{"formula": "tetragonal Hg2MgTe3", "sg": "I-4m2", "case": "(100) surface, thickness t = 6.9 Å", "xc": "GGA-PBEsol", "specific surface energy [J/m2]": 0.26}
{"formula": "hexagonal lithium bismuthide", "sg": "P63/mmc", "case": "(0001) surface, thickness t = 4.3 Å", "xc": "r2SCAN+D3(BJ)", "remark": "doubtful: it includes the strain energy of another functional's geometry", "specific surface energy [J/m2]": 0.49}
{"formula": "AgTaS3", "sg": "Cmcm", "case": "(110) surface, 13.0 Å film", "xc": "r²SCAN", "specific surface energy [J/m2]": 0.87}
{"formula": "CsTlClI", "sg": "P4mm", "case": "(110) surface, 6.8 Å film", "xc": "MACE-MPA-0+D3(BJ) (machine-learned potential)", "specific surface energy [J/m2]": 0.16}
{"formula": "orthorhombic LaSeBr", "sg": "Pnma", "case": "(010) surface, thickness t = 9.0 Å", "xc": "PET-MAD-S 1.6 (machine-learned potential)", "specific surface energy [J/m2]": 0.31}
{"formula": "rhombohedral Cd4CsAs3", "sg": "R-3m", "case": "(11-20) surface, thickness t = 6.7 Å", "xc": "PET-OMAD-S (machine-learned potential)", "specific surface energy [J/m2]": 0.41}
{"formula": "hexagonal molybdenum mononitride", "sg": "P63/mmc", "case": "(11-20) surface, thickness t = 5.7 Å", "xc": "DFT-LDA", "remark": "doubtful: it includes the strain energy of another functional's geometry", "specific surface energy [J/m2]": 2.87}
{"formula": "cubic tantalum", "sg": "Im-3m", "case": "(001) surface, thickness t = 11.5 Å", "xc": "GGA-PBEsol", "specific surface energy [J/m2]": 2.79, "lab value": "Ta (bcc, Im-3m): mean surface energy 2.8 J/m²"}
{"formula": "monoclinic ordered Hf0.8Zr0.2C", "sg": "C2/m", "case": "(110) surface, thickness t = 6.2 Å", "xc": "PET-OMAD-S (machine-learned potential)", "specific surface energy [J/m2]": 3.67}
{"formula": "rhombohedral magnesium tin nitride", "sg": "R3m", "case": "(11-20) surface, thickness t = 3.4 Å", "xc": "PBE+D3(BJ)", "specific surface energy [J/m2]": 1.44}
{"formula": "rhombohedral ordered In0.5Ga0.5Te", "sg": "R-3m", "case": "(11-20) surface, thickness t = 6.4 Å", "xc": "r²SCAN", "remark": "doubtful: it includes the strain energy of another functional's geometry", "specific surface energy [J/m2]": 0.30}
{"formula": "tetragonal MoGeSi", "sg": "I4mm", "case": "(100) surface, thickness t = 8.2 Å", "xc": "GGA-PBE", "specific surface energy [J/m2]": 2.21}
{"formula": "rutile tin dioxide", "case": "(100) surface, thickness t = 7.2 Å", "xc": "PBE+D3", "specific surface energy [J/m2]": 1.33}
{"formula": "tetragonal ordered RuGe0.5Si0.5", "sg": "P4/mmm", "case": "(110) surface, thickness t = 6.3 Å", "xc": "PET-OMat-S (machine-learned potential)", "specific surface energy [J/m2]": 1.36}
{"formula": "orthorhombic titanium monosilicide", "sg": "Cmmm", "case": "(010) surface, thickness t = 10.3 Å", "xc": "WC", "remark": "doubtful: it includes the strain energy of another functional's geometry", "specific surface energy [J/m2]": 1.36}
{"formula": "monoclinic TlBS3", "sg": "P21/c", "case": "(010) surface, thickness t = 17.6 Å", "xc": "r2SCAN+rVV10", "remark": "doubtful: it includes the strain energy of another functional's geometry", "specific surface energy [J/m2]": 0.21}
{"formula": "tetragonal ordered Mg0.5Cd0.25Zn0.25O", "sg": "P4mm", "case": "(110) surface, thickness t = 6.6 Å", "xc": "GGA-PBEsol", "specific surface energy [J/m2]": 0.68}
{"formula": "trigonal ordered AlAs0.5Sb0.5", "sg": "P3m1", "case": "(11-20) surface, thickness t = 6.3 Å", "xc": "GGA-PBE", "remark": "doubtful: it includes the strain energy of another functional's geometry", "specific surface energy [J/m2]": 0.53}
{"formula": "monoclinic Cu2Co3", "sg": "C2/m", "case": "(001) surface, thickness t = 3.9 Å", "xc": "GGA-PBE", "remark": "doubtful: it includes the strain energy of another functional's geometry", "specific surface energy [J/m2]": 2.37}
{"formula": "monoclinic Ni4CoSi10", "sg": "C2/m", "case": "(001) surface, thickness t = 8.1 Å", "xc": "GGA-PBE", "specific surface energy [J/m2]": 1.43}
{"formula": "rock-salt lanthanum monotelluride", "case": "(110) surface, thickness t = 13.6 Å", "xc": "rVV10", "remark": "doubtful: it includes the strain energy of another functional's geometry", "specific surface energy [J/m2]": 0.87}
{"formula": "CdHgSSe", "sg": "P3m1", "case": "(11-20) surface, 8.4 Å film", "xc": "GGA-PBE", "remark": "doubtful: it includes the strain energy of another functional's geometry", "specific surface energy [J/m2]": 0.16}
{"formula": "tetragonal CoMnHf2", "sg": "P4/mmm", "case": "(110) surface, thickness t = 8.8 Å", "xc": "GGA-PBEsol", "remark": "doubtful", "specific surface energy [J/m2]": 2.46}
{"formula": "sinoite (disilicon dinitride oxide)", "case": "(110) surface, thickness t = 18.7 Å", "xc": "MACE-MPA-0 (machine-learned potential)", "specific surface energy [J/m2]": 1.80}
{"formula": "monoclinic FeNi", "sg": "P2/m", "case": "(001) surface, thickness t = 22.6 Å", "xc": "EAM (force field)", "specific surface energy [J/m2]": 1.33}
{"formula": "tetragonal tin disulfide", "sg": "I-42d", "case": "(110) surface, thickness t = 10.8 Å", "xc": "GGA-PBE", "specific surface energy [J/m2]": 0.49}
{"formula": "PtNiGe", "sg": "I-4m2", "case": "(100) surface, 7.7 Å film", "xc": "GGA-PBE", "specific surface energy [J/m2]": 1.30}
{"formula": "B2 MgSc", "sg": "Pm-3m", "case": "(110) surface, 15.1 Å film", "xc": "GGA-PBEsol", "specific surface energy [J/m2]": 1.16}
{"formula": "chalcopyrite copper indium sulfide", "sg": "I-42d", "case": "(110) surface, thickness t = 5.8 Å", "xc": "r²SCAN", "specific surface energy [J/m2]": 0.52}
{"formula": "rhombohedral PtTe", "sg": "R-3m", "case": "(10-11) surface, thickness t = 13.5 Å", "xc": "GGA-PBEsol", "specific surface energy [J/m2]": 0.92}
{"formula": "orthorhombic NbTa2C3", "sg": "Immm", "case": "(001) surface, thickness t = 4.7 Å", "xc": "DFT-LDA", "remark": "doubtful: it includes the strain energy of another functional's geometry", "specific surface energy [J/m2]": 4.15}
{"formula": "monoclinic PtIrGeSi", "sg": "P21/m", "case": "(010) surface, thickness t = 3.6 Å", "xc": "revPBE", "remark": "doubtful: it includes the strain energy of another functional's geometry", "specific surface energy [J/m2]": 1.17}